crystal, symmetry, functional, remark, result
Mg2AgAu3, C2/m, r²SCAN, -, real part of the dielectric constant at a wavelength of 633 nm -16; ε2 at 633 nm 13
Sn2In2La, "Cmcm, orthorhombic", r²SCAN, -, computed band-gap energy 0.00 eV
AlAg2Mg, "Fm-3m, cubic", r²SCAN, -, density of states at the Fermi level 0.20 per eV per atom
Cr3V2, "I4/mmm, tetragonal", r²SCAN, -, absorption cross section per unit volume of a small sphere in water from 400 to 700 nm 6.8 μm²/μm³; absorption cross section per unit volume of a small sphere in water from 700 to 1350 nm 5.8 μm²/μm³
BaCaPd2, R-3m, r²SCAN, -, magnitude of the Ca quadrupole coupling constant 4.73 MHz; highest Ca NQR frequency 1.01 MHz; electric field gradient Vzz at Pd -0.17 ×10²¹ V/m²; electric field gradient asymmetry η at the palladium nucleus 0.00; magnitude of the Pd quadrupole coupling constant 2.70 MHz; highest Pd NQR frequency 0.809 MHz
ZnPt6Ni5, "Cmmm, orthorhombic", r²SCAN, -, ⟨q_Bader⟩(Ni) 0.43 e; ⟨q_Bader⟩(Pt) -0.47 e; ⟨q_Bader⟩(Zn) 0.68 e
TiNbCu2Ge4, P4mm, r²SCAN, -, electric field gradient Vzz at Ti -0.52 ×10²¹ V/m²; electric field gradient asymmetry η at the titanium nucleus 0.00; magnitude of the Ti quadrupole coupling constant 3.09 MHz; highest Ti NQR frequency 0.663 MHz; electric field gradient Vzz at Nb -2.37 ×10²¹ V/m²; electric field gradient asymmetry η at the niobium nucleus 0.00
AgRuBa6, "P-31c, trigonal", r²SCAN, -, shortest Ba–Ru bond length 3.02 Å; shortest Ba–Ag bond length 3.40 Å
ScHO, "F-43m, cubic", r²SCAN, -, ΔHf -2.39 eV per atom
Ca2CoAlO5, P1, r2SCAN+U, -, elastic stiffness constant C24 2.6 GPa; elastic stiffness constant C25 -0.6 GPa; elastic stiffness constant C26 0.9 GPa; elastic stiffness constant C34 2.4 GPa; elastic stiffness constant C35 -0.4 GPa; elastic stiffness constant C36 5.4 GPa
Pt2Ni2ZrHf2As4, "Pm, monoclinic", HSE06, -, computed band-gap energy 0.00 eV
NbTiSi, "Pnma, orthorhombic", r²SCAN, -, unscreened plasma frequency 3.03 eV; RMS Fermi velocity 2.97 ×10⁵ m/s; product of resistivity and mean free path 17.3 ×10⁻¹⁶ Ω m²; minimum plasma frequency 2.48 eV; largest principal value of ωp 3.66 eV; resistivity–mean free path product along the best axis 12.1 ×10⁻¹⁶ Ω m²
RbSb2Cl7, P-1, r2SCAN+rVV10, -, computed band-gap energy 3.61 eV
Hf2CS MAX phase, -, r²SCAN, -, unscreened free-carrier plasma energy ħω_p 3.43 eV; minimum Drude plasma frequency over polarization directions 2.62 eV; energy of the lowest-lying plasmon 21.56 eV; plasmonic FOM (−Re ε/Im ε) at 633 nm 0.32; solar absorptivity of the opaque material 46 %; visible light transmission (VLT) through a 10 nm film 40 %
SrB2Se6, "Cmc2_1, orthorhombic", r2SCAN+rVV10, -, elastic stiffness constant C44 7.0 GPa; elastic stiffness constant C55 5.1 GPa; elastic stiffness constant C66 29.8 GPa
Co6Mn5Sb, "Immm, orthorhombic", r²SCAN, -, n(Mn 3d) per atom summed over filled states 5.7; EF-referenced center of mass of the occupied Mn 3d partial DOS -2.12 eV; n(Co 3d) per atom summed over filled states 7.9; EF-referenced center of mass of the occupied Co 3d partial DOS -1.79 eV; n(Sb 5s) per atom summed over filled states 1.5; EF-referenced center of mass of the occupied Sb 5s partial DOS -10.98 eV
LaRh3Bi, Imma, r²SCAN, -, ε2^inter(0.5 eV) 65; ε2^inter(0.75 eV) 63; ε2^inter(1 eV) 47; ε2^inter(1.25 eV) 34; ε2^inter(1.5 eV) 32; ε2^inter(2 eV) 21
ULaPb2S6, "R3, rhombohedral", r2SCAN+rVV10, -, effective mass of conduction electrons within the a–b plane 12 m₀; electron effective mass along c 11 m₀
PdCr3N, "P-4m2, tetragonal", r²SCAN, -, mean atomic volume 12.6 A^3/atom
ScMoGe, P4/nmm, r²SCAN, -, ΔHf -0.56 eV per atom
AlGa3Mg3, "C2/m, monoclinic", r²SCAN, -, mean interband ε″ (800–2500 nm) 45
Co2TiZr, "P4/mmm, tetragonal", r²SCAN, -, n(Zr 4d) per atom summed over filled states 3.2; EF-referenced center of mass of the occupied Zr 4d partial DOS -2.44 eV; n(Ti 3d) per atom summed over filled states 2.9; EF-referenced center of mass of the occupied Ti 3d partial DOS -2.21 eV; n(Co 3d) per atom summed over filled states 7.8; EF-referenced center of mass of the occupied Co 3d partial DOS -2.50 eV
Ca3Fe7Si6O24, P1, r2SCAN+U, -, shear elastic modulus 76.8 GPa; tensile modulus 198 GPa; Poisson's ratio ν 0.29; D_calc 4.17 g cm⁻³; bulk modulus B 155 GPa; universal anisotropy index A^U 0.04
MnCePb2O6, "C2/m, monoclinic", r2SCAN+U shifted to the HSE06 gap, -, refractive index at 589 nm for light polarized along c 2.70; refractive index at 589 nm for light polarized along b 2.71; refractive index along a* (λ = 589 nm) 2.85
BaTiP2O8, "P-3m1, trigonal", r²SCAN, -, hydrostatic pressure coefficient of the energy gap 13.9 meV/GPa; computed ∂Eg/∂(ln V) -0.97 eV; computed volume deformation potential of the minimum direct band gap -1.46 eV; bulk modulus B 69.7 GPa
Ru2MnV, "Fm-3m, cubic", r²SCAN, -, local magnetic moment on V 0.44 μ_B; local magnetic moment on Mn 3.56 μ_B
C6H8CdN6O6, P21/c, r2SCAN+rVV10 shifted to the HSE06 gap, -, lowest photon energy with direct absorption coefficient α_dir ≥ 1 μm⁻¹ 5.86 eV; computed offset of the absorption onset above the band gap 0.09 eV; lowest photon energy with direct absorption coefficient α_dir ≥ 10 μm⁻¹ 6.04 eV; optical absorption coefficient for vertical transitions at a wavelength of 589 nm 0.00 per μm; maximum theoretical PV efficiency for a 0.5-micrometer-thick absorber (direct absorption only) 0.0 %
UCr3Na4O14, "P-1, triclinic", HSE06, -, "computed smallest direct band-gap energy Eg,dir 3.87 eV; computed Eg^SOC 3.75 eV; computed direct gap Eg,dir with spin-orbit coupling included 3.75 eV"
Ni4PrB, "P6/mmm, hexagonal", r²SCAN, 4f levels left out, computed band-gap energy 0.00 eV
BaCa5Ag6, Cmmm, r²SCAN, -, reflectance trough wavelength 650 nm; reflectivity at the dip wavelength 46 %
CsRbNbI6, C2, r2SCAN+rVV10, -, size of the spin moment per niobium atom with spin-orbit interaction included 0.80 μ_B; net μ_spin (SOC) 1.00 μB per formula unit
Np3UTl3S8, "R-3m, rhombohedral", r2SCAN+rVV10, -, magnetic moment per atom 0.93 Bohr magnetons per atom